DFT results

- NbCoGe [P63mc, no. 186]: WC calculated band gap 0.0 eV
- CaPbTe2 [R-3m, no. 166]: HISS calculated band gap 2.2 eV